First-principles data

MgFeTi4O10 in Amm2 / DFT (HSE06) / bandgap of the HSE06 calculation used as input to G0W0 2.00 eV
GeVO4 in I41md / DFT (HSE06) / bandgap of the HSE06 calculation used as input to G0W0 2.85 eV
spinel MnRh2O4 / DFT (HSE06) / bandgap of the HSE06 calculation used as input to G0W0 2.72 eV
Sr2CuF6 in Cmce, start: HSE06 / DFT (HSE06) / bandgap of the HSE06 calculation used as input to G0W0 4.47 eV